First-principles data

crystal; space group; case; theory; remark; mean density of states in a window of roughly ±0.4 eV centred on E_F [states/eV per atom]
NbTiB₄; P6/mmm; neutral niobium vacancy, 24-atom cell; PBEsol; -; 0.175
SnSi4C3Ge2; R3m; -; r²SCAN; -; 0.106
MoGeSi; I4mm; gallium on the germanium site, 1 in 9; PBE; doubtful; 0.200
Sn₈CuAu; C222; antimony on the tin site (site 2 of 2), 4.17% Sb; PBEsol; -; 0.405